GGA-PBEsol run on Ru(0001)/β-Si₃N₄(0001) CSL heterointerface containing Cr, one solute atom per 1.58 nm², matched at 25:3 surface cells, rotated by 30°, Si3N4 strained by 2.6% and 2.6% (remark: not checked against measurements; an idealized interface, with no sites tried inside the Si3N4) finished: E_seg at the most favorable segregation site, relative to a substitutional site in bulk Ru (negative if bound) = -0.18 eV
r²SCAN run on cubic Ge (Fd-3m, #227), substitutional N on the Ge site at a perfect screw dislocation, Burgers vector 1/2⟨110⟩, line along ⟨110⟩, core structure: glide set, reconstructed with a double period, one defect per 16.1 Å of line (remark: this method missed its lab check in Si; the clean dislocation would itself be charged) finished: segregation energy to the dislocation for charge state -1, sign chosen so that positive means attraction = 1.61 eV